Computed values

Co3Cu [Pm-3m, no. 221] | DFT-PBE | lattice parameter a: 3.550 Å | density: 8.921 g/cm3 | average nearest-neighbor distance ⟨d_NN⟩: 2.510 Å | minimum distance between any two atoms: 2.510 Å
(110)-oriented PbGe surface [F-43m, no. 216], 9.1 Å film | DFT (LDA) (remark: doubtful: it includes the strain energy of another functional's geometry) | γ_surf: 0.69 J/m²
Sc3TiN4 [Pm-3m, no. 221] | DFT (LDA) | D(E) averaged from about 0.4 eV below to about 0.4 eV above E_F: 0.163 states/eV per atom
Ge3C [P63mc, no. 186] | DFT-PBEsol | D(E) averaged from about 0.2 eV below to about 0.2 eV above E_F: 0.171 states/eV per atom